{"compound": "SiH4 adsorbate on Si-terminated NbSi2(10-12) bearing 16.3 F atoms nm⁻²", "system": "1.53 nm² cell", "method": "rev-vdW-DF2", "remark": "the surface itself rearranges; it may split as it lands; the layer has a lower arrangement that the search missed; may include a further rebuilding of the surface", "net adsorbate charge (Bader partitioning of the electron density) [e]": 0.03, "Δφ on adsorption [eV]": -0.03, "upper end of the adsorbate's harmonic vibrational spectrum [cm-1]": 2193}
{"compound": "wurtzite AlN", "space_group": "P63mc", "system": "As on Al's site, net spin 0 μB at charge +2 and 1 μB at charge +1", "method": "r2SCAN", "remark": "one charge is never the lowest (negative U); such values missed their lab check", "FWHM at 0 K of the luminescence from hole capture by a centre of charge +1 [eV]": 0.71}
{"compound": "single Y impurity in carbon-doped silicon oxide (SiCOH) with 25% CH2 bridging", "system": "charge +1, mean over cells", "method": "r2SCAN", "remark": "not checked against measurements; the glass is a bond-switching model; a lower path may be missing", "activation barrier for moving 10 Å from the ground-state site [eV]": 3.26}
{"compound": "β-Si3N4(0001) with 6.0 NH2 and 6.0 NH per nm², after 4.0 exchanges per nm² of NH2 for F", "system": "one impact of a neutral 25 eV Ar atom, incident along the normal, on a line that passes 1.43 Å from F 0.2 Å below the top and 1.64 Å from H 0.8 Å below the top, slab at 0 K, depths below the host's highest atom, negative above it", "method": "r2SCAN molecular dynamics", "remark": "one trajectory, not a mean", "kinetic energy of the substrate at t = 277.3 fs [eV]": 6.48}